* GaAs (gallium(III) arsenide), S–H defect pair (S_As–H_i), +1 charge state, S = 1/2, near-C3v symmetry: DD-PBE0 on HSE06 geometries (remark: this charge is never the stable one) net spin on all the As atoms 0.21 electrons, net spin on all the Ga atoms 0.25 electrons, net spin on all the H atoms 0.23 electrons, net spin on all the S atoms 0.31 electrons
* 4H-silicon carbide (#186), As–Mg defect pair (As_Si–Mg_Si), 4H, charge state +1, S = 1, Si(h) and Si(k) sites, approx. Cs symmetry: r2SCAN on HSE06 geometries net spin on all the As atoms 0.00 electrons, net spin on all the C atoms 1.86 electrons, net spin on all the Mg atoms 0.10 electrons, net spin on all the Si atoms 0.04 electrons
* GaN (gallium(III) nitride), As–Mg defect pair (As_N–Mg_Ga), 0 charge state, S = 1/2, near-C3v symmetry: r2SCAN on HSE06 geometries net spin on all the As atoms 0.48 electrons, net spin on all the Ga atoms 0.05 electrons, net spin on all the Mg atoms 0.05 electrons, net spin on all the N atoms 0.42 electrons
* cubic diamond (carbon), As–C defect pair (As_C–C_i), Q = 0, S = 1/2, point group ~Cs: HSE06 (remark: its atoms moved far from the named sites) net spin on all the As atoms 0.00 electrons, net spin on all the C atoms 1.00 electrons